Calculated properties

compound; case; method; remark; result
Mo₅Si₃ by thermal atomic layer deposition, MoH2Cp2, Si₂H₆ (AB sequence), on Si-terminated Mo₅Si₃(110); doses: 10 Pa for 2 s then 100 Pa for 10 s, with 5 s purges; a mean-field microkinetic model on RPBE//rev-vdW-DF2 (worse than guessing on published processes); "this model missed its lab check; the model has no sink for the precursor's carbon, so any that stays limits growth; no growth of Mo5Si3, with solid C favoured; that may be false, as this functional puts deposition too far uphill"; "net Mo growth per cycle (300 °C) 0.00 atoms/nm²; net Si growth per cycle (300 °C) 0.00 atoms/nm²; net Mo growth per cycle (400 °C) 0.00 atoms/nm²; net Si growth per cycle (400 °C) 0.00 atoms/nm²"
thermal ALD of Mo on Mo(111) from Mo(PhEt)2, then O2, then H2; doses: 10 Pa for 2 s then 100 Pa for 10 s then 100 Pa for 10 s, with 5 s purges, PhEt: ethylbenzene; a mean-field microkinetic model on optB88-vdW//rev-vdW-DF2 (worse than guessing on published processes); "this model missed its lab check; the precursor already loosens a ligand as it lands; the model has no sink for the precursor's carbon, so any that stays limits growth; saturation is unsure, as dense layers rebuild the surface; no growth of Mo, with solid MoO2 favoured; that may be false, as this functional puts deposition too far uphill; the lack of growth may be false, as a ligand can't leave in the model"; net Mo growth per cycle (200 °C) 0.00 atoms/nm²
thermal ALD of MoSi2 on Si-terminated hexagonal MoSi2(10-11) from MoF5, then SiH3CH3; doses: 10 Pa for 2 s then 100 Pa for 10 s, with 5 s purges; a mean-field microkinetic model on optB88-vdW//rev-vdW-DF2 (worse than guessing on published processes); "this model missed its lab check; saturation is unsure, as dense layers rebuild the surface; self-limited growth, off the film's composition"; "net Mo growth per cycle (100 °C) 0.15 atoms/nm²; net Si growth per cycle (100 °C) -0.010 atoms/nm²"
thermal MoF₆/(CH₃)₂NNH₂ ALD of Mo₂N on β-Mo₂N(001) with Mo/N termination; doses: 10 Pa for 2 s then 100 Pa for 10 s, with 5 s purges; a mean-field microkinetic model on r2SCAN+rVV10//rev-vdW-DF2 (worse than guessing on published processes); "this model missed its lab check; the model lacks some of a nitride's states, so a lack of growth may be false; no growth of Mo2N, with solid MoF3 favoured; that may be false, as this functional puts deposition too far uphill"; "net Mo growth per cycle (100 °C) 0.00 atoms/nm²; net N growth per cycle (100 °C) 0.00 atoms/nm²; net Mo growth per cycle (200 °C) 0.00 atoms/nm²; net N growth per cycle (200 °C) 0.00 atoms/nm²; net Mo growth per cycle (300 °C) 0.00 atoms/nm²; net N growth per cycle (300 °C) 0.00 atoms/nm²"